DFT results

clean InN(10-10), reaction GeH4(g) → GeH3* + H* (dissociative adsorption; GeH3 goes to the In atom and H to the N atom) at two bonded surface atoms (bare In and bare N), 1.61 nm² cell by r2SCAN+rVV10 -> length of the new Ge-In bond in the product 2.59 Å, length of the new H-N bond in the product 1.02 Å